DFT results

Formula, Case, Functional, Remark, Mean reaction energy per molecule [eV], Reaction energy of putting back the most weakly held molecule [eV]
clean Ru(0001), "full inhibitor layer of butyl(dimethylamino)dimethylsilane (bound by SiMe2(nBu)(NMe2) → SiC8H20N* + ½ H2), surface cell area 1.57 nm², 1.9 molecules nm⁻²", RPBE//r²SCAN+rVV10, r2SCAN+rVV10 missed its lab check on layers' densities and losses, 1.16, 1.63
a-HfO2 (6.7 OH/nm²), "full inhibitor layer of pyridine (bound by pyridine → pyridine*), surface cell area 1.19 nm², 1.7 molecules nm⁻²", HSE06-D3(BJ)//r²SCAN+rVV10, r2SCAN+rVV10 missed its lab check on layers' densities and losses; one more molecule would fit; one patch of a glass that a learned potential made; this layer may not form, -1.18, -0.88
clean W(110), "full inhibitor layer of ethanethiol (bound by EtSH → C2H5S* + ½ H2), surface cell area 1.48 nm², 6.1 molecules nm⁻²", rev-vdW-DF2//r²SCAN+rVV10, r2SCAN+rVV10 missed its lab check on layers' densities and losses; the full layer's count is a toss-up, -2.27, -2.22
a-Al2O3 (7.2 OH/nm²), "full inhibitor layer of 1,2,4-triazole (bound by triazole + OH* → C2H2N3* + H2O), surface cell area 1.11 nm², 2.7 molecules nm⁻²", HSE06-D3(BJ)//r²SCAN+rVV10, r2SCAN+rVV10 missed its lab check on layers' densities and losses; another form might fill its gaps; one patch of a glass that a learned potential made; sensitive to the site; some protons have moved; the slab has a lower form, -0.57, -0.43